Mg4S2SeTe in P3m1 by PBE (remark: without LO-TO splitting) -> highest zone-center phonon frequency 375 cm⁻¹
Li4GeCO6 in C2 by MACE-MPA-0 (machine-learned potential) (remark: without LO-TO splitting) -> highest zone-center phonon frequency 1392 cm⁻¹
FeZn5Te6 in P3m1 by PET-OMat-S (machine-learned potential) (remark: without LO-TO splitting) -> highest zone-center phonon frequency 190 cm⁻¹
MgO2Zn in No. 160, (10-10) biaxial strain, ε = +1% by PBE (remark: without LO-TO splitting) -> highest zone-center phonon frequency 519 cm⁻¹